Simulation summary

Q: What does DFT (r2SCAN) give for an interstitial He atom in CGa2Ta4 (Pbam)?
A: The interstitial helium binding energy is -2.83 eV, the volume change on inserting one He atom is 3.9 Å^3 and the change in total magnetization of the cell upon insertion of one He atom is 0.00 μ_B.

Task: estimate the DFT (r2SCAN) result for an interstitial He atom in GaRh3Te (P4/nmm) (remark: in a cell of 20 atoms).
Answer: interstitial helium binding energy -1.16 eV and volume change on inserting one He atom 3.5 Å^3

Task: estimate the DFT-LDA result for interstitial He in Sc3Zr6C8 (P1).
Answer: interstitial helium binding energy -0.46 eV, volume change on inserting one He atom 2.2 Å^3 and change in total magnetization of the cell upon insertion of one He atom 0.76 μ_B

Task: estimate the DFT (r2SCAN) result for interstitial He in ZnCO3 (P3121).
Answer: interstitial helium binding energy -0.65 eV, volume change on inserting one He atom 20.1 Å^3 and change in total magnetization of the cell upon insertion of one He atom 0.00 μ_B

Task: estimate the DFT (r2SCAN) result for an interstitial He atom in Ba4O11Sc2Zr2 (P4/mmm).
Answer: interstitial helium binding energy -0.40 eV, volume change on inserting one He atom 2.4 Å^3 and change in total magnetization of the cell upon insertion of one He atom 0.00 μ_B

Task: estimate the DFT (r2SCAN) result for an interstitial He atom in Al2Ni10Y5 (Imm2) (remark: in a cell of 17 atoms).
Answer: interstitial helium binding energy -0.99 eV and volume change on inserting one He atom 2.8 Å^3

Q: What does DFT (r2SCAN) give for interstitial He in CaTaN2 (Pnma)?
A: The interstitial helium binding energy is -1.91 eV, the volume change on inserting one He atom is 5.6 Å^3 and the change in total magnetization of the cell upon insertion of one He atom is 0.00 μ_B.

Q: What does DFT (r2SCAN) give for an interstitial He atom in CuGa3Ir (P3m1) (remark: in a cell of 15 atoms)?
A: The interstitial helium binding energy is -0.92 eV and the volume change on inserting one He atom is 3.4 Å^3.

Task: estimate the DFT (r2SCAN) result for interstitial He in Hf9C4N6 (Cmcm).
Answer: interstitial helium binding energy -2.39 eV, volume change on inserting one He atom 10.1 Å^3 and change in total magnetization of the cell upon insertion of one He atom 0.00 μ_B

Q: What does DFT (r2SCAN) give for interstitial He in Al8CO4N4 (P3)?
A: The interstitial helium binding energy is -0.37 eV, the volume change on inserting one He atom is 2.1 Å^3 and the change in total magnetization of the cell upon insertion of one He atom is 0.00 μ_B.

Task: estimate the DFT (r2SCAN) result for interstitial He in Lu2Hf2N (P-3m1).
Answer: interstitial helium binding energy -2.07 eV, volume change on inserting one He atom 6.7 Å^3 and change in total magnetization of the cell upon insertion of one He atom -0.64 μ_B